Calculated properties

When CeSbN (P4/nmm) is calculated with DFT-r2SCAN, the ε_2^inter(0.5 eV) is 37, the ε_2^inter(0.75 eV) is 40, the ε_2^inter(1 eV) is 42, the ε_2^inter(1.25 eV) is 23, the ε_2^inter(1.5 eV) is 18 and the ε_2^inter(2 eV) is 19.